Computed values

Formula, Case, Theory, Remark, Result
pristine (110) surface of rutile GeO2, "ordered monolayer of the carboxylic acid C19H38O2 (R-COOH → RCOO* + H*, R = octadecyl, H* on a surface anion), 2.8 molecules per nm², 1 per cell", r2SCAN+rVV10 on rev-vdW-DF2 geometries, not checked against measurements; sensitive to the slab's thickness, "reaction energy per molecule (from the uncoated surface and the gas, negative if favourable) -3.82 eV"
amorphous Al2O3 capped with amorphous HfO2, O atom (bonded to 3 Hf at 2.04 to 2.26 Å; 4.1 Å from the defect's centre; 4.2 Å into the amorphous HfO2 from the interface) at an O vacancy (charge +2; 0.5 Å into the amorphous HfO2 from the interface) in a stack, PBEsol ΔSCF on HSE06 geometries, atoms' shifts narrowly missed their lab check; one small model of the interface; includes a wider rearrangement of the stack; atoms move off their sites, core-level O 1s binding-energy shift (relative to the mean line inside the amorphous HfO2 without the defect) 0.57 eV; initial-state part of the O 1s shift (relative to the mean line inside the amorphous HfO2 without the defect) 0.60 eV; final-state (screening) part of the O 1s shift (relative to the mean line inside the amorphous HfO2 without the defect) -0.03 eV
(-111) facet of monoclinic HfO2 hydroxylated to 2.3 terminal and 2.3 bridging OH sites per nm², "band of the antisymmetric deformation of CH3 bonded to C (2 modes per cell) at the reacting site after the step O-H* + Ru(EtCp)(dmpd) → O-Ru(EtCp)* + Hdmpd (dmpd = 2,4-dimethylpentadienyl), 1.3 nm² cell", rev-vdW-DF2, not checked against measurements; the product may have lower forms, "infrared intensity (per cell, field normal to the surface) 3.9 km/mol"
"MoSi2(110) surface step SiClF(a) → SiF(a) + Cl(a) (tetragonal phase, Mo/Si-terminated)", -, optB88-vdW//rev-vdW-DF2, not checked against measurements, reaction energy (each species adsorbed separately) -0.21 eV